DFT results

| Crystal | System | Method | Remark | E_f + Em (lowest formation energy, long-range migration barrier), q = +1 [eV] |
|---|---|---|---|---|
| hydrogen interstitial (H_i) in amorphous In-W oxide with In:W = 14:1 | realization no. 3 of the 156-atom cell, electron chemical potential at the CBM, atomic reference ½H2 | HISS | a learned potential made the glass; the activation energy is too high, to judge by measurements on In-Ga-Zn oxides | 0.25 |